Simulation summary

Task: estimate the PET-OMat-S (machine-learned potential) result for PuCo3C [Pm-3m].
Answer: formation energy 0.14 eV per atom

Task: estimate the DFT-LDA result for AlIn3P2Sb2 [No. 115].
Answer: formation energy -0.17 eV per atom

Q: What does HSE give for TiBa2GeO6 [No. 123]?
A: The formation energy is -2.75 eV per atom.

Q: What does r2SCAN+rVV10 give for Pd4HfScSi2 [No. 38]?
A: The formation energy is -0.90 eV per atom.

Task: estimate the HSE result for FePd4Ni4 [C2/m] (remark: doubtful: it includes the strain energy of another functional's geometry).
Answer: formation energy -0.23 eV per atom

Q: What does GGA-PBEsol give for Cu2Ca3O5 [No. 71]?
A: The formation energy is -2.11 eV per atom.

Q: What does MACE-MPA-0 (machine-learned potential) give for InNiZrLi [No. 129]?
A: The formation energy is -0.21 eV per atom.

Q: What does PET-MAD-S 1.6 (machine-learned potential) give for BiLa2Te [No. 67]?
A: The formation energy is -1.62 eV per atom.

Task: estimate the MACE-MPA-0+D3(BJ) (machine-learned potential) result for Bi4Al4GaInP2 [No. 8].
Answer: formation energy 0.01 eV per atom

Q: What does MACE-MPA-0 (machine-learned potential) give for Sb3Al5PAs7 [R3m]?
A: The formation energy is -0.21 eV per atom.

Q: What does optB88-vdW give for RuW2Ta2 [No. 139] (remark: doubtful: it includes the strain energy of another functional's geometry)?
A: The formation energy is -0.21 eV per atom.

Q: What does revTPSS give for GaAl3Ba2O8 [No. 143] (remark: doubtful: it includes the strain energy of another functional's geometry)?
A: The formation energy is -2.86 eV per atom.

Task: estimate the r²SCAN result for MgCd2Hg2Se5 [R3m].
Answer: formation energy -0.68 eV per atom

Task: estimate the GGA-PBEsol result for AuCsF4 [No. 123].
Answer: formation energy -1.60 eV per atom

Task: estimate the DFT-LDA result for InLuSr2Te4 [No. 10] (remark: doubtful: it includes the strain energy of another functional's geometry).
Answer: formation energy -1.22 eV per atom

Task: estimate the OFR2 result for AlMn2TaB4 [No. 47] (remark: doubtful: it includes the strain energy of another functional's geometry).
Answer: formation energy -0.50 eV per atom

Task: estimate the GGA-PBEsol result for FeAcNaH6 [No. 156].
Answer: formation energy -0.40 eV per atom

Task: estimate the mBEEF result for Ca4Hf3O10 [I4/mmm].
Answer: formation energy -3.50 eV per atom

Q: What does PET-OMat-S (machine-learned potential) give for SnZnS3 [No. 148] (remark: doubtful: it includes the strain energy of another functional's geometry)?
A: The formation energy is -0.44 eV per atom.

Task: estimate the WC result for Sc4PAsBi2 [P2/m] (remark: doubtful: it includes the strain energy of another functional's geometry).
Answer: formation energy -1.09 eV per atom

Q: What does HSE give for TaNbNiAl [F-43m] (remark: doubtful: it includes the strain energy of another functional's geometry)?
A: The formation energy is 0.08 eV per atom.

Q: What does MS1 give for OsAc2NaSe6 [No. 225]?
A: The formation energy is -0.87 eV per atom.

Task: estimate the HSE result for Mo4W5Ta [No. 123] (remark: doubtful: it includes the strain energy of another functional's geometry).
Answer: formation energy -0.05 eV per atom

Task: estimate the PET-OMat-S (machine-learned potential) result for In2AsSb [No. 216].
Answer: formation energy -0.15 eV per atom

Q: What does r2SCAN+D3(BJ)+SOC give for TaLuS4 [No. 10]?
A: The formation energy is -1.63 eV per atom.

Task: estimate the GGA-PBEsol result for Bi2Ti3ScP2 [No. 156] (P3m1 site ordering, fraction of unlike pairs = 26%) (remark: doubtful: a label or description may not fit the structure that was computed).
Answer: formation energy -0.91 eV per atom

Task: estimate the r²SCAN result for Na2TlSbO4 [I-42m].
Answer: formation energy -1.54 eV per atom

Q: What does GGA-PBEsol give for AuNi2Ti2 [No. 127]?
A: The formation energy is -0.50 eV per atom.

Task: estimate the optPBE-vdW result for NbSn [Pm-3m].
Answer: formation energy 0.17 eV per atom

Q: What does PET-OMat-S (machine-learned potential) give for CoRuVSi3 [No. 25]?
A: The formation energy is -0.36 eV per atom.

Task: estimate the HSE result for FeCu4CoAl6 [Amm2].
Answer: formation energy -0.15 eV per atom

Q: What does rev-vdW-DF2 give for TlGeTe3 [No. 162]?
A: The formation energy is -0.03 eV per atom.